* Mo(110)-(2×1) with 0.5 ML of O in threefold hollow sites, Cl atom (in Cl3Hf; bonded to Hf, and to 2 Mo of the surface) of the adsorbed product of the step HfCl4 → HfCl3* + Cl*, at a coverage of 0.89/nm²: PBEsol ΔSCF on r2SCAN+rVV10 geometries (remark: not checked against measurements; the product may have lower forms) ΔE$_B$(Cl 2p3/2) relative to Hf-bonded Cl in HfCl$_4$ gas with the surface's pre-adsorption work function added -2.13 eV
* gallium nitride, B-vacancy pair (B$_{\mathrm{Ga}}$–Vac$_{\mathrm{N}}$), net charge +1 e: r2SCAN (remark: such values missed their lab check) initial-state N 1s core-level binding-energy shift relative to the perfect crystal, averaged over 3 atoms 2.0 Å from the defect center 0.85 eV, initial-state N 1s core-level binding-energy shift relative to the perfect crystal, averaged over 3 atoms 3.3 Å from the defect center 0.46 eV, initial-state N 1s core-level binding-energy shift relative to the perfect crystal, averaged over 2 atoms 3.4 Å from the defect center 0.45 eV, N 1s E$_B$(defective) − E$_B$(pristine) in the initial-state picture for an atom 4.0 Å from the defect centre 0.27 eV
* splitting of adsorbed C$_2$H$_5$ into adsorbed C$_2$H$_4$ and one hydrogen adatom on the silicon-terminated (10$\bar{1}$1) plane of hexagonal MoSi$_2$: rev-vdW-DF2 (remark: not checked against measurements) energy of reaction with all species adsorbed separately -0.13 eV
* SiO2 on Si3N4, Si atom (bonded to 4 N at 1.71 to 2.03 Å; 2.7 Å from the defect's centre; 2.1 Å into the amorphous Si3N4 from the interface) at an O vacancy (charge +2; 0.4 Å into the amorphous Si3N4 from the interface) in a stack: PBEsol ΔSCF on HSE06 geometries (remark: atoms' shifts narrowly missed their lab check; one small model of the interface; the frozen core made Si's shifts 12% too large in test molecules) Si 2p core-level shift relative to the same atom in the defect-free structure 1.14 eV, Si 2p binding-energy shift excluding final-state screening, vs. the same atom with no defect 1.45 eV, ΔE$_B$^final(Si 2p), screening term only, vs. the same atom without the defect -0.31 eV
* one Sn atom on free-standing pristine hexagonal bilayer SiO2: r2SCAN+rVV10 (remark: this method missed its lab check) binding energy at the most stable site, relative to the free atom (positive = bound) 0.30 eV, E$_{TS}$ (through-sheet penetration, free atom = 0) 1.42 eV, energy relative to bulk Sn at its deepest site 3.09 eV, transition-state energy for passing through the sheet, relative to bulk Sn 4.81 eV
* reaction AlCpI2* → AlI2* + (Cp)* on Al-terminated θ-CuAl2(001): harmonic transition-state theory on RPBE//rev-vdW-DF2 (remark: an adsorbate has partly split) log10 of the forward rate constant in s⁻¹ at 200 °C 3.3, log10 of the forward rate constant in s⁻¹ at 300 °C 4.6, log10 of the forward rate constant in s⁻¹ at 400 °C 5.5
* α-AlF3(01-12) with one added AlF3 unit, ligand transfer F* + GaCl3 → Cl* + GaFCl2, which hands Cl to the added Al atom (originally bonded to 5 F), 1.92 nm² cell: r2SCAN+rVV10 (remark: not checked against measurements) E$_{ads}$ of the reactant prior to reaction (more negative = stronger binding) -2.02 eV, energy change of reaction, separated reactants to products after desorption 0.66 eV, energy of the adsorbed product state with respect to the separated reactants -1.00 eV, E$_{des}$ of the gaseous product 1.66 eV
* Ta on Mo(110) in pseudomorphic registry: RPBE (remark: the same calculation in r2SCAN+rVV10 missed its lab check on wetting) film growth energy per atom for ML 1 with unstrained bulk metal as the reference (negative sign = wetting) -0.21 eV, energy per atom to add ML 2, referenced to strain-free bulk metal -0.02 eV, energy per atom to add ML 3, referenced to strain-free bulk metal 0.09 eV, Δγ = (E$_{ML}$/sub − E$_{sub}$ − N E$_{bulk}$)/A -0.47 J m⁻², binding energy per atom of the first monolayer relative to free atoms (positive = bound) 7.68 eV, energy change per atom on swapping the first monolayer with the substrate's outermost layer -0.03 eV
* a-In-Ga-O (In:Ga = 2:1) containing an H_i defect, average over sites: HISS + transition-state theory with r2SCAN prefactors (remark: a learned potential made the glass; not checked against measurements) order of magnitude (log10) of the per-second rate at which the proton moves to another O by its lowest-barrier hop at 100 °C, charge state +1 3.2, order of magnitude (log10) of the per-second rate at which the proton moves to another O by its lowest-barrier hop at 250 °C, charge state +1 6.0, order of magnitude (log10) of the per-second rate at which the proton moves to another O by its lowest-barrier hop at 400 °C, charge state +1 7.5
* HexSH adsorbed on bare monoclinic WO3(001), molecular adsorbate, areal density 0.92 nm⁻²: RPBE-D3//r2SCAN+rVV10 (remark: not checked against measurements) adsorption energy E$_{ads}$ (negative = exothermic) -1.20 eV
* clean C54-TiSi2(001) with adsorbed Mo(CO)6, coverage 0.64 per nm², intact: rev-vdW-DF2 (remark: may include a relaxation of the slab itself; the thin slab distorts; the surface is metastable, as it has a lower form; at best metastable, as a reacted form is lower in r2SCAN+rVV10) shortest C(adsorbate)-Ti(surface) bond length 2.13 Å
* tantalum triselenide [No. 11], at the r2SCAN equilibrium geometry, lattice constants ordered b < a < c: r2SCAN+SOC (remark: without dispersion, so weakly bound layers or chains may lie too far apart; its Fermi surface is small, so slight doping could change this greatly) Fermi velocity averaged over the Fermi surface 2.00 ×10⁵ m/s
* C$_2$H$_2$ on Ni/Si-terminated NiSi(111) with 13.0 preadsorbed Si atoms per nm², slab cell with a surface area of 1.16 nm²: optB88-vdW//rev-vdW-DF2 (remark: the same calculation in rev-vdW-DF2 missed its lab check on clean surfaces) E$_{ads}$ (negative if bound) -2.52 eV, ΔΔE_ads vs. clean surface (positive = weaker binding) 0.20 eV
* Ga-Zn-O in the amorphous phase (Ga:Zn at. ratio 2:1), O atom (neighbours Ga at 1.81 Å (which has 4 O), Zn at 1.89 Å (3 O), Zn at 1.96 Å (4 O); 3.1 Å from the defect) at an O vacancy (charge +1; the missing O was bonded to 2 Ga and 1 Zn; nearest metals Zn at 1.9 Å, Ga at 2.1 Å, Ga at 2.3 Å, Ga at 3.5 Å and Zn at 3.8 Å): HSE06 on r2SCAN geometries (remark: a learned potential made the glass; this form is never the stable one in HSE06) s-like net spin within the atom's PAW radius 0.006 electrons, atomic p spin population (PAW sphere) 0.047 electrons
* gas-phase dissociative ionization e⁻ + nBuSH → CH3CH2CH2CH2S⁺ (rearranged) + H + 2 e⁻, parent molecule: 1-butanethiol: ωB97M-V//ωB97X-D3(BJ) (remark: not checked against measurements) thermochemical onset at 0 K 9.78 eV
* Ni substituting for Si at the coincidence interface of Si-terminated NiSi2(111) with Ta-terminated WC-type TaN(0001), one antisite atom per 0.88 nm², matched at 7:12 surface cells, rotated by 10.9°, TaN strained by -1% and -1%: r2SCAN (remark: not checked against measurements; an idealized interface, with no sites tried inside the TaN) segregation energy at the most stable site, relative to a substitutional site in bulk NiSi$_2$ (negative = favorable segregation) 0.30 eV
* magnesium oxide, Br substituting for O, net charge +1 e: HSE06 (partly with r2SCAN force constants) + T-matrix (remark: not checked against measurements; the defect's scattering is probably a little low; a weak resonance can come from the cell's size) resonant frequency of phonon–defect scattering 5.1 THz
* OH-terminated amorphous Ta$_2$O$_5$ (4.7 OH nm⁻²), tris(acetylacetonato)ruthenium adsorbed, 1.27 nm² surface unit cell, gas-phase pressure of 10 Pa: transition-state theory on HSE06-D3(BJ)//r2SCAN+rVV10 (remark: not checked against measurements; crowded by its periodic images; one patch of a glass that a learned potential made; the slab has a lower form) common logarithm of the fraction of sites occupied by the intact molecule at equilibrium at 250 °C, disregarding reactions 0.0
* gas-phase dissociative electron attachment e⁻ + La(SMe)3 → La(SMe)2⁻ (rearranged) + SMe: ωB97M-V//ωB97X-D3(BJ) (remark: not checked against measurements) thermochemical onset at 0 K 2.99 eV
* ZnCl$_2$/Cu(111), clean surface, molecular adsorbate, areal density 1.14 nm⁻²: vdW-DF2 (remark: at best metastable, as a reacted form is lower in r2SCAN+rVV10) shortest Zn(adsorbate)-Cu(surface) bond length 2.55 Å
* amorphous Al$_2$O$_3$ with a surface OH density of 7.2 nm⁻², C atom (bonded to 3 H and N; C-N 1.46 Å) of intact adsorbed Mo(NMe2)4, at a coverage of 0.90/nm²: r2SCAN+rVV10 (remark: one small patch, and a learned potential made the glass; the surface is metastable, as it has a lower form; at best metastable, as a reacted form is lower) minimum C–H bond length 1.09 Å, largest bond length d(C–H) 1.10 Å, height relative to the topmost heavy atom of the surface before adsorption 0.3 Å
* gas-phase dissociative ionization e⁻ + SnCl4(NHMe2) → SnCl4⁺ + HNMe2 + 2 e⁻: r2SCAN-D4//ωB97X-D3(BJ) (remark: not checked against measurements) thermochemical onset at 0 K 11.87 eV
* h-boron nitride [No. 194], B vacancy defect, lattice parameters fixed at measured values, defect charge -2, total spin 1/2, approximate point group Cs: HSE06 net unpaired spin on all boron atoms combined 0.01 electrons, net unpaired spin on all nitrogen atoms combined 0.99 electrons
* tungsten [No. 229], compression ∥ [111], all other σ$_{ij}$ = 0: r2SCAN σ$_{true}$ (compression positive) at compressive strain ε = 0.8% 3.37 GPa, σ$_{true}$ (compression positive) at compressive strain ε = 2% 8.84 GPa, σ$_{true}$ (compression positive) at compressive strain ε = 4% 19.3 GPa, σ$_{true}$ (compression positive) at compressive strain ε = 6% 32.2 GPa, σ$_{true}$ (compression positive) at compressive strain ε = 8% 47.8 GPa, σ$_{true}$ (compression positive) at compressive strain ε = 10% 65.9 GPa
* regular Si-O bond near the interface of orthorhombic Hf0.5Zr0.5O2(100) on amorphous SiO2, 0.6 Å into the amorphous SiO2 from interface 1, total charge 0, reaction: among the atoms of Si-O + H2O, a step that breaks Hf-O, Hf-O and O-H and forms Hf-O and O-H: RPBE (remark: one path at one site in one model; a more direct path may be much lower; not checked against measurements) relative energy of the transition state (zero: separated neutral site and H$_2$O gas molecule) 1.51 eV
* reaction Ru(dmbd)* → Ru* + dmbd* on Ru(0001), dmbd: 2,3-dimethylbutadiene: rev-vdW-DF2 (remark: DFT didn't follow the whole path) d(Ru–C) at the transition state for the bond being cleaved 2.98 Å, absolute value of the transition-state imaginary frequency, frozen slab 49 cm^-1, net QTAIM charge on the adsorbate in the transition state -0.51 e, ΔE$_{ZPE}$‡ for the forward reaction -0.11 eV
* single gas-phase pair of neutral Cs and Lu atoms, head-on impact, CM-frame energies, lowest electronic state obtained: scalar-relativistic ωB97M-V (remark: not checked against measurements) r$_{min}$(E = 1 eV) 2.634 Å, r$_{min}$(E = 3 eV) 2.325 Å, r$_{min}$(E = 10 eV) 1.964 Å, r$_{min}$(E = 30 eV) 1.629 Å, r$_{min}$(E = 100 eV) 1.286 Å, r$_{min}$(E = 300 eV) 1.003 Å
* the reaction SiH2CH3* → CH3* + SiH2* on Si-terminated Mo3Si(110): rev-vdW-DF2 (remark: this method missed its lab check) activation energy (E$_a$) relative to the adsorbed reactant state 1.02 eV
* Sr$_3$Tl$_5$ intermetallic [No. 63], at the r2SCAN equilibrium geometry, lattice constants ordered b < a < c: r2SCAN a-axis ρ₀λ figure of merit in the constant-mean-free-path approximation 33.6 ×10⁻¹⁶ Ω m², resistivity–mean free path product for transport along b, constant-λ approximation 33.1 ×10⁻¹⁶ Ω m², (ρ₀λ)_c, constant mean free path 25.6 ×10⁻¹⁶ Ω m², ρλ product (constant mean free path, from the direction-averaged conductivity) 30.3 ×10⁻¹⁶ Ω m²
* dissociation of Al(N(CH$_3$)$_2$)(CH$_3$)* into Al(CH$_3$)* and N(CH$_3$)$_2$* on Al-terminated γ-TiAl(110): optB88-vdW//rev-vdW-DF2 (remark: this method puts whole depositions too far uphill) energy of reaction with all species adsorbed separately 0.21 eV
* rutile TiO$_2$/SnO$_2$ (100) superlattice, 2 and 1 cation planes in turn, stress-free, space group Pnn2, the ideal rutile cell's axes: r2SCAN+rVV10 (remark: this method missed its lab check; the rutile cell can't hold a distortion that may lower it; functionals disagree on how polar it is; the cell is polar, so this may be a frozen ferroelectric's response; undoped rutile TiO2 comes out much too soft) soft phonon frequency for polarization along a 234 cm^-1, frequency of the b-polarised soft phonon 209 cm^-1, soft-mode frequency ω$_s$ in the c direction 86 cm^-1, Δε$_{soft}$/ε$_{ion}$ along a 0.59, relative contribution of the soft mode to the lattice dielectric constant along b 0.10, fractional soft-mode contribution to ε$_{ion}$ along c 0.81
* the gas-phase reaction Al(N(CH3)2)I2 → AlHI2 + CH3NCH2: transition-state theory on PBE0-D3(BJ) with Lindemann falloff (remark: the same calculation in ωB97M-V missed its lab check on main-group rates; the saddle lies below the separated products) log10 k(T, p) in s⁻¹ for T = 300 °C, p = 100 Pa, bath gas N$_2$ -1.2